MgCd2HgS4 (space group I-42m), +0.5% biaxial strain in the (001) plane | GGA-PBEsol | volume: 24.3 Å3/atom
Zr$_{4}$RuCu (space group Cmmm, orthorhombic), +1% biaxial strain in the (100) plane | GGA-PBEsol | softest optical mode frequency at q = 0 (negative if unstable): 88.42 1/cm
NbNi$_{3}$ (space group P6$_{3}$/mmc, hexagonal) | HSE | computed E$_{gap}$: 0.00 eV
NiCuGaAl (space group F$\bar{4}$3m, cubic) | HSE (remark: doubtful: it includes the strain energy of another functional's geometry) | formation energy: -0.37 eV/atom
FeNi3Al4 (space group P4/mmm), +1.2% biaxial strain in the (100) plane | PET-OMAD-S (machine-learned potential) | volume: 11.7 Å3/atom
YClBr$_{2}$ (space group C2/m, monoclinic) | HSE06+D3 | min. Y–1NN distance: 2.639 Å | distance from Y to its farthest first-shell neighbor: 2.795 Å
ordered InP$_{0.4}$As$_{0.6}$ (space group I$\bar{4}$m2, tetragonal) | GGA-PBEsol (remark: without LO-TO splitting) | highest-frequency Γ mode without LO–TO splitting: 312 1/cm
RuCoNiAl$_{3}$ (space group P3m1, trigonal) | PET-OMat-S (machine-learned potential) | softest optical mode frequency at q = 0 (negative if unstable): 188.9 1/cm